DFT results

| formula | symmetry | case | theory | result |
|---|---|---|---|---|
| Cs2BaIr | Cmcm | (010) surface | r²SCAN+rVV10 | surface formation energy 0.18 J m-2 |
| LiCaTiTaO6 | P42/n | - | r²SCAN | bulk modulus K 163 GPa |
| BiGeTe3 | R-3 | - | r²SCAN | calculated density 6.16 g/cm^3; energy relative to the most stable decomposition products -38 meV per atom; cohesive energy E$_{c}$ 2.80 eV atom⁻¹ |
| Y$_{2}$CuP$_{2}$ | P6$_{3}$/mmc | - | r²SCAN | calculated density 5.19 g/cm^3; energy relative to the most stable decomposition products 49 meV per atom; cohesive energy E$_{c}$ 5.24 eV atom⁻¹; D(E$_{F}$) 0.30 per eV per atom |
| Ti$_{4}$NbN$_{5}$ | I4/m | - | r²SCAN | bulk modulus K 302 GPa |
| ZnGa$_{2}$SiN$_{4}$ | I-42m | temperature: 300 | r²SCAN+rVV10 | lattice contribution to the thermal conductivity at 300 K, maximized over direction (Boltzmann equation, r2SCAN functional) 79.16 W m⁻¹ K⁻¹; r2SCAN-BTE orientationally averaged lattice thermal conductivity at 300 K in the isotopically pure limit 85.52 W m⁻¹ K⁻¹; four-phonon contribution to the total scattering rate of heat-carrying phonons at 300 K (BTE, r2SCAN) 3.1 %; phonon mean free path at 50% cumulative lattice thermal conductivity at 300 K (BTE, r2SCAN) 436.5 nm; lattice thermal conductivity along the a axis at 300 K from the Boltzmann transport equation with r2SCAN 79.16 W m⁻¹ K⁻¹; lattice thermal cond. κ$_{latt}$ ∥ b (T = 300 K, r2SCAN, Boltzmann eq.) 79.16 W m⁻¹ K⁻¹ |
| ZnGaGeN3 | P2 | no spin | HSE | cell volume per atom 11.4 Å3/atom |
| (HXe)(BO) | R3m | - | HSE | theoretical E$_{gap}$ 3.33 eV |
| Sc3Ru3GeSi2 | P-62m | - | r²SCAN | net magnetization 0.00 μ_B/atom |
| Ta$_{2}$CrCo$_{20}$B$_{6}$ | Fm-3m | - | r²SCAN | calculated density 9.64 g/cm^3; energy relative to the most stable decomposition products 24 meV per atom; cohesive energy E$_{c}$ 5.41 eV atom⁻¹; D(E$_{F}$) 0.79 per eV per atom |
| AuCu3BaTe2 | P4/nmm, tetragonal | (103)-oriented surface | GGA-PBEsol | E$_{vac}$ − E$_{F}$ 3.83 eV |
| KB3Se5 | P21212 | - | r²SCAN | cell volume per atom 24.9 Å3/atom |
| Na$_{3}$Al$_{2}$V$_{3}$O$_{12}$ | Ia-3d | - | HSE | theoretical E$_{gap}$ 4.91 eV |
| HgZnGeS$_{4}$ | I-4 | - | r²SCAN+rVV10 | formation energy per atom -0.49 eV atom⁻¹ |
| PdBe5 | F-43m | (311) surface | r²SCAN | surface formation energy 2.31 J m-2 |
| GaS | R-3m | carriers: holes, per-atom: 0.05 | r²SCAN | superconducting critical temperature T$_{c}$ at a hole concentration of 0.05 per atom in r2SCAN 0.2 K; r2SCAN-based critical temperature for superconductivity in anisotropic theory under p-type doping of 0.05 holes per atom 0.2 K; EPC constant λ at a p-type doping level of 0.05 holes/atom (r2SCAN) 0.35; Allen–Dynes log-average phonon frequency (0.05 holes/atom, r2SCAN) 12.9 meV |